trigonal HfWCN (P3m1, #156) was studied in DFT (PBE), where its formation energy equals -0.58 eV per atom.
In3PAs2 (P3m1) (-1.5% biaxial strain in the (0001) plane) was studied in RPBE, where its energy relative to the unstrained cell equals 4.174 meV/atom and its mean in-plane stress, positive in tension equals -1.664 GPa.
Within PBE+D3(BJ), Sn2S3Se (P3m1) (-1% biaxial strain in the (0001) plane) is found to have a volume of 23.1 Å³ per atom.
Within DFT (PBEsol), SnSi6C7 (R3m) (-1% biaxial strain in the (0001) plane) is found to have a mean electron effective mass of 0.39 electron masses.
Ba7V6Al7 (P-3m1) was studied in DFT (PBE), where its largest spin moment on one atom equals 0.000 μB.
Within PBE0@PBE, In3AlO6 (Cm) (at 4 GPa) is found to have a theoretical smallest direct gap of 3.957 eV.
GeSi2 (P-3m1) (-1% biaxial strain in the (0001) plane) was studied in r2SCAN meta-GGA (remark: without LO-TO splitting), where its highest zone-center phonon frequency equals 502 cm⁻¹.
orthorhombic CuSbF$_4$ (Cmmm, #65) (at 6 gigapascals) was studied in DFT (PBEsol) (remark: doubtful), where its lattice constant b equals 6.565 Å and its shortest distance from Cu to its first shell of neighbours equals 1.978 Å.